DFT-r2SCAN predicts that NaAlO2 (space group Cm) has a self-trapped hole (STH) binding energy of 1.09 eV and a single-particle level of the hole polaron measured from the VBM of 2.34 eV.

DFT-r2SCAN predicts that RhPbBi (space group Fmmm) has a G of 27 GPa and a tensile modulus of 73 GPa.

DFT-r2SCAN gives Ta28O33 (space group Amm2) a volume of 12.3 Å³ per atom.

DFT-r2SCAN predicts that ZrTaSi2AsSe (space group P4/nmm) has a density of 7.50 g/cm³, a decomposition energy ΔE_d (compound minus competing phases) of 11 meV atom⁻¹, an energy of cohesion of 5.59 eV per atom and a density of states at the Fermi level of 0.24 per eV per atom.

DFT-r2SCAN predicts that Li2Ca6YMg2Co4MnSi8O32 (space group P1) has an E_f of -2.83 eV per atom.

DFT-HSE06 predicts that Ag16Be8Ge7TeO32 (space group C2) has a calculated energy band gap of 1.81 eV.

r2SCAN+rVV10 gives RuAsP3 (space group P1) a volume of 16.3 Å³ per atom.

DFT-r2SCAN gives a neutral vacant N site (Vac_N) in Sc5O3N3 (space group Cmcm) a change in total supercell magnetisation on introducing a vacancy of 0.00 μB.